Compound	Space group	System	Functional	Remark	Result
surface reaction SiH3Br_ad → SiH3_ad + Br_ad on Si-precovered, Si-terminated C54-TiSi2(111) (17.6 Si_ad nm⁻²)	-	1.36 nm² cell	optB88-vdW//rev-vdW-DF2	not checked against measurements; the surface itself rearranges; the layer rearranges into a lower form than its reference; the layer has a lower arrangement that the search missed; the search may have missed a lower arrangement of the layer	reaction energy (each species adsorbed separately) -1.82 eV
AlN (wurtzite), B content 20.8% of cation sites	-	stress-free, one quasi-random Al38B10N48 cell, single domain	LDA	the same calculation in r2SCAN+rVV10 missed its lab check	piezoelectric constant d33 4.4 pm/V; piezoelectric constant d31 -1.8 pm/V; piezoelectric constant d15 -1.8 pm/V; piezoelectric constant d33,f of a clamped film (along c) 3.26 pm/V
InGaZnO4 in a low-density amorphous state at 5.53 g/cm³	-	Zn atom (bonded to 4 O; 3.01 Å from the defect) at interstitial H (charge -1; as H on metal; nearest metals Zn at 1.7 Å, Zn at 1.9 Å, Zn at 2.1 Å, Ga at 2.7 Å and Zn at 2.7 Å)	r2SCAN	not checked against measurements; a learned potential made the glass; usually not the lowest form at this charge; without the cell's charged background, about 0.2 eV higher per unit of positive charge; with the core hole its sign may differ	initial-state Zn 1s binding-energy shift (relative to its element's mean in the defect-free film) -0.06 eV; initial-state Zn 1s binding-energy shift (relative to the same atom without the defect) -0.05 eV
Mo(110) (clean surface)	-	reaction Mo(NMe2)4 → C8H23MoN4* + H* (by C-H scission; Mo(NMe2)4 = tetrakis(dimethylamido)molybdenum) at a full inhibitor layer of acetylacetone (enol) (bound by Hacac → C5H7O2* + ½ H2; 3.3 per nm²), 1.54 nm² cell, gas at 10 Pa	transition-state theory on optB88-vdW//r2SCAN+rVV10	not checked against measurements; a product has no bond to the surface, and might desorb; an unconfirmed saddle; assumes that the H is carried off; with estimated vibrations	log10 of the net rate per site in s⁻¹, ignoring competing reactions (150 °C) -20.7; log10 of the net rate per site in s⁻¹, ignoring competing reactions (250 °C) -17.8; log10 of the net rate per site in s⁻¹, ignoring competing reactions (350 °C) -15.8
(2×2)-O/Ru(0001) (0.25 ML, hcp hollow)	-	Sn atom (bonded to 4 N, and to 2 Ru of the surface) of intact adsorbed Sn(NMe2)4, coverage 0.99 per nm²	PBEsol ΔSCF on r2SCAN+rVV10 geometries	its lab check passed, but had no case like this; its calibration, in a metal, may not carry over; at best metastable, as a reacted form is lower; a bond of the surface opens	core-level Sn 3d5/2 binding energy (from the Fermi level, calibrated to one measured line) 484.99 eV
oxygen interstitial (O_i) in a-In-Ga-Zn-O with In:Ga:Zn = 1:4:1	-	at a site where it rests at charge 0 as a peroxide ion, with O bonded to In at 2.17 Å, In at 2.23 Å, and O bonded to Ga at 1.93 Å, Ga at 2.02 Å, Fermi level at the conduction band minimum, against ½O2	HISS	a learned potential made the glass; not checked against measurements, and a related check on crystals missed; a single hole may be bound too weakly; one site in one model	formation energy (charge -1) -0.36 eV
the gas-phase reaction LaI2 → LaI + I	-	-	a collision-limit estimate on CCSD(T)//PBE0-D3(BJ)	not checked against measurements; a ground state's spin is unsure	log10 of an upper bound on the high-pressure rate constant in s⁻¹ (200 °C) -24.1; log10 of an upper bound on the high-pressure rate constant in s⁻¹ (300 °C) -17.2; log10 of an upper bound on the high-pressure rate constant in s⁻¹ (400 °C) -12.4
α-aluminum	-	aluminum diffusion via vacancies, path: a nearest-neighbour hop	RPBE	the same calculation in PBEsol missed its lab check	lowest principal value of the saddle's elastic dipole less the ground state's orientation average (positive if it expands the crystal) 0.1 eV; middle principal value of the saddle's elastic dipole less the ground state's orientation average (positive if it expands the crystal) 0.5 eV; highest principal value of the saddle's elastic dipole less the ground state's orientation average (positive if it expands the crystal) 4.3 eV
monoclinic GaAl7N8	Cm	antimony at the gallium position (Sb_{Ga}), an ordered alloy, in the growth that favours it most, with chemical potentials relative to the elements of -0.2 eV for Sb and -0.27 eV for Ga	r2SCAN with HSE06 band edges	not checked against measurements	formation energy with Fermi level at valence band top (charge +1) 2.15 eV; formation energy with Fermi level at valence band top (charge 0) 5.50 eV; formation energy with Fermi level at valence band top (charge -1) 10.22 eV; formation energy with Fermi level at valence band top (charge -2) 15.21 eV; formation energy with Fermi level at valence band top (charge -3) 20.80 eV
H-terminated Ge(111)	-	reaction SiH2Cl2(g) + H* → SiH2Cl* + HCl(g) (exchange with a surface group; the two bonds swap partners) at a surface Ge atom, 1.25 nm² cell	ωB97M-V//r2SCAN+rVV10 with a CCSD(T) cluster correction	not checked against measurements	activation barrier (from the adsorbed state) 2.22 eV; transition-state energy (relative to the separated reactants) 1.94 eV; reverse barrier (from the adsorbed products) 1.71 eV; overall barrier (largest rise from any state to a later one, desorption included) 2.22 eV
CH3N(C)CH* dissociation into CH3NC* and CH* on Ni(111)	-	-	harmonic transition-state theory on RPBE//rev-vdW-DF2	-	log10 of the forward rate constant in s⁻¹ (200 °C) 8.8; log10 of the forward rate constant in s⁻¹ (300 °C) 9.5; log10 of the forward rate constant in s⁻¹ (400 °C) 10.1; log10 of the backward rate constant in s⁻¹ (300 °C, per site at unit coverages) -1.7
gas-phase dissociation AlH(NHMe) → AlH + NHMe	-	-	PBE0-D3(BJ)//ωB97X-D3(BJ)	not checked against measurements	bond dissociation energy at 0 K 2.79 eV
regular Sn-Al bond near the interface of amorphous Al2O3 on SnO(001)	-	0.7 Å into the SnO from interface 1	r2SCAN+rVV10	one site in one model; shallow levels aren't counted	stable charge across the gap of SnO 0.00 e
Si(100)-(2×1), with one H on each dimer atom	-	reaction Si-H* + TiBr4 → Si-Br* + TiHBr3, 1.18 nm² cell	r2SCAN+rVV10	-	Si-Br distance at the transition state (a bond that the reaction forms) 2.39 Å; Ti-H distance at the transition state (a bond that the reaction forms) 1.75 Å; Si-H distance at the transition state (a bond that the reaction breaks) 2.03 Å; Ti-Br distance at the transition state (a bond that the reaction breaks) 2.67 Å; lower bound on the transition state's imaginary frequency 52 cm-1; zero-point correction to the transition-state energy (relative to the separated reactants) -0.03 eV
Cl⁻ + InCl(NSi2H6) dissociation channel of isolated InCl2(NSi2H6)⁻	-	-	ωB97M-V//ωB97X-D3(BJ)	not checked against measurements	dissociation energy at 0 K 2.52 eV
amorphous In-Ga-Zn-O (In:Ga:Zn = 2:1:1)	-	In atom (neighbours O at 2.03, 2.04 and 2.09 Å; H at 1.75 Å; nearest metal Zn at 3.21 Å; 1.75 Å from the defect) at interstitial H (charge -1; as H on metal; nearest metals In at 1.7 Å, In at 2.1 Å, Zn at 2.5 Å, In at 3.2 Å and In at 3.4 Å)	HSE06 on r2SCAN geometries	such values missed their lab check, which had only other elements; a learned potential made the glass; usually not the lowest form at this charge; includes a lasting rearrangement of the glass	quadrupole coupling C_Q of ¹¹⁵In 207 MHz; field-gradient asymmetry η 0.48
tetragonal RuSn2	I4/mcm	r2SCAN structure	PBEsol	-	ballistic conductance per area (across the (001) plane) 0.612 ×10¹⁵ S/m²; ballistic conductance per area (across the (100) plane) 0.761 ×10¹⁵ S/m²; ballistic conductance per area (across the (110) plane) 0.714 ×10¹⁵ S/m²; ballistic conductance per area (across the (101) plane) 0.683 ×10¹⁵ S/m²; ballistic conductance per area (across the (111) plane) 0.684 ×10¹⁵ S/m²
gaseous RuCl(NH2)	-	name: amidochlororuthenium	ωB97M-V//ωB97X-D3(BJ)	-	change in the anion's energy on relaxing from the neutral's geometry -0.07 eV
Ir grown pseudomorphically on Rh(110)	-	-	r2SCAN+rVV10	-	biaxial misfit strain (positive if stretched) (against its own fcc (110)) -1.2 %
polar Pca2₁ phase of HfO2 with 12.5 cat.% Gd and compensating vacancies on 3.12% of O sites	-	stress-free, one quasi-random Hf28Gd4O62 cell	r2SCAN+rVV10	not checked against measurements	mean optical permittivity 4.62
the reaction CHNCH2CH2N* → NCH2CH2N* + CH* on Al/Ni-terminated NiAl(110)	-	-	optB88-vdW//rev-vdW-DF2	the same calculation in rev-vdW-DF2 missed its lab check	activation barrier from the adsorbed reactant 1.08 eV
Ge–O bond cleavage in GeCl(OH)2-OGeH3 (a cluster model of GeO2) by OH⁻ in aqueous solution	-	3 further explicit waters, etchant at 1 mol/L, associative path	ωB97M-V/SMD//B3LYP-D4	this method missed its lab check	Gibbs energy of the reactant complex relative to the separated reactants (25 °C) -17.0 kJ/mol; Gibbs energy of the first transition state relative to the separated reactants (Ge-O forms and 2 H transfers, 25 °C) 18.1 kJ/mol; Gibbs energy of the first intermediate relative to the separated reactants (adduct, 25 °C) -48.2 kJ/mol; Gibbs energy of the second transition state relative to the separated reactants (2 H transfers, 25 °C) 12.4 kJ/mol; Gibbs energy of the second intermediate relative to the separated reactants (adduct, 25 °C) 4.0 kJ/mol; Gibbs energy of the third transition state relative to the separated reactants (Ge-O breaks, 25 °C) 10.9 kJ/mol
amorphous In-Ga-O with In:Ga = 1:1	-	O atom (bonded to 2 In and 1 Ga; 3.34 Å from the defect) at an O vacancy (charge 0; the missing O was bonded to 1 In and 2 Ga; nearest metals Ga at 1.4 Å, Ga at 1.6 Å, In at 2.6 Å, In at 3.8 Å and In at 3.9 Å)	LAK on r2SCAN geometries	such values missed their lab check; a learned potential made the glass	quadrupole coupling C_Q of ¹⁷O 3.38 MHz
free pair of neutral chromium and palladium atoms	-	lowest electronic state found, the interaction energy over the bare nuclei's repulsion	scalar-relativistic r2SCAN	not checked against measurements	screening function (2 Å apart) -0.000140; screening function (2.2 Å apart) -0.000214